Pd2In (Pnma, #62) by PBEsol + Boltzmann transport (remark: the same calculation in r2SCAN missed its lab check) → electron-phonon resistivity at 673 K along [100] 56.5 μΩ-cm, b-axis phonon-limited resistivity at 673 K 23.6 μΩ-cm, c-axis phonon-limited resistivity at 673 K 16.5 μΩ-cm, ρph,avg at 673 K (average over directions) 24.9 μΩ-cm